## O-vacancy defect with 2 added H near the interface of amorphous SiO2 on amorphous InGaZnO4, model 2, 1.7 Å into the a-SiO2 from interface 1
r²SCAN results
remark: one site in one model; shallow levels aren't counted; the passivant doesn't stay bonded at the defect; includes a wider rearrangement of the stack; its depth differs with its charge
energetically favored charge state with the Fermi level at the top of the valence band of amorphous InGaZnO4: 4 e
thermodynamically stable charge state for E_F at the a-InGaZnO4 CBM: 0.00 e